First-principles data

Within HSE06-D3(BJ)//r2SCAN+rVV10, the reaction Ru(EtCp)* + H2 → RuH* + EtCpH on Si(100)-(2×1), with one H on each dimer atom, carrying the product of Si-H* + Ru(EtCp)(dmpd) → Si-Ru(EtCp)* + Hdmpd (1.18 nm² cell) (remark: not checked against measurements; the reference surface relaxed to a lower form; the saddle may be that of another motion) is found to have an activation barrier from the adsorbed state of 0.42 eV, an energy of the transition state with respect to the separated reactants of 0.13 eV and a largest local barrier along the path, from an on-path minimum of 1.01 eV.

Within r2SCAN+rVV10, the reaction Mo(NtBu)2(NMe2)* + H2 → MoH(NtBu)(NHtBu)(NMe2)* on amorphous HfO2 with 6.7 OH per nm², carrying the product of O-H* + Mo(NtBu)2(NMe2)2 → O-Mo(NtBu)2(NMe2)* + HNMe2 (2.39 nm² cell) (remark: not checked against measurements; one patch of a glass that a learned potential made; other bonds change too; the reference surface relaxed to a lower form) is found to have an activation barrier from the adsorbed state of 1.31 eV, an energy of the transition state with respect to the separated reactants of 1.23 eV and a ΔE_rxn (separated reactants → adsorbed products) of 0.00 eV.

Within optB88-vdW//r2SCAN+rVV10, the reaction F* + MoO2Cl2 → MoO2FCl2* (bound by one of its O in the place of that F) on (111)-oriented TiN terminated by a full monolayer of fluorine instead of the next plane of nitrogen (supercell area of 0.93 nm²) (remark: r2SCAN+rVV10 missed its lab check on barriers; a higher saddle may lie on the way; includes a rearrangement of the surface; the saddle may be that of another motion) is found to have an activation barrier from the adsorbed state of 0.02 eV.

The reaction HfCp(NMe2)3 → Hf(C5H5)(NMe2)2* + NMe2* (HfCp(NMe2)3 = (cyclopentadienyl)tris(dimethylamido)hafnium) at a full inhibitor layer of (dimethylamino)trimethylsilane (bound by SiMe3(NMe2) → SiC5H14N* + ½ H2; 1.9 per nm²) on bare ruthenium(0001) (supercell area of 1.57 nm²) was studied in r2SCAN+rVV10 (remark: not checked against measurements; from a constrained structure, not a true saddle; the inhibitors move aside, over an unknown barrier), where its activation barrier from the adsorbed state equals 2.27 eV.

Within rev-vdW-DF2//r2SCAN+rVV10, the reaction MoCl5 → MoCl5* (between the inhibitors) at a full inhibitor layer of butanethiol (bound by BuSH → C4H9S* + ½ H2; 5.9 per nm²), less one molecule per cell, on bare Cu(100) (1.01 nm² cell) (remark: not checked against measurements; the adsorbed precursor is ionized, so this holds only at about one per cell; the inhibitors move aside, over an unknown barrier; the reference layer relaxed to a lower form; the top may be a constrained point on the way into the layer) is found to have an activation barrier from the adsorbed state of 0.55 eV.

The reaction Ru(dmbd)(CO)2* + H2 → RuH(CO)2(dmbd·H)* on amorphous MoO3 with 4.1 OH per nm² (a model of molybdenum's native oxide), carrying the product of Ru(dmbd)(CO)3 → Ru(dmbd)(CO)2* + CO (supercell area of 1.46 nm²) was studied in rev-vdW-DF2//r2SCAN+rVV10 (remark: not checked against measurements; from a constrained structure, not a true saddle; its electronic state is in doubt; one patch of a glass that a learned potential made; the precursor's own reaction is doubtful), where its activation barrier from the adsorbed state equals 0.67 eV and its energy of the transition state with respect to the separated reactants equals 0.83 eV.

The reaction CHO2* + H2 → HCOOH + H* at a full inhibitor layer of HCOOH (bound by HCOOH → CHO2* + ½ H2; 7.4 per nm²) on bare tungsten(110) (supercell area of 1.48 nm²) was studied in optB88-vdW//r2SCAN+rVV10 (remark: r2SCAN+rVV10 missed its lab check on layers' densities and losses; a higher saddle may lie on the way), where its activation barrier from the adsorbed state equals 1.04 eV and its energy of the transition state with respect to the separated reactants equals 0.92 eV.

Within r2SCAN+rVV10, the reaction Ru(EtCp)2 → Ru(EtCp)* + EtCp* (Ru(EtCp)2 = bis(ethylcyclopentadienyl)ruthenium) on model ruthenium native oxide, disordered RuO2 on Ru(0001), OH density 3.8 per nm² (supercell area of 1.57 nm²) (remark: this method missed its lab check on barriers; a lower path may exist; one patch of a glass that a learned potential made; the saddle covers only part of the step) is found to have an activation barrier from the adsorbed state of 1.52 eV and an energy of the transition state with respect to the separated reactants of 0.23 eV.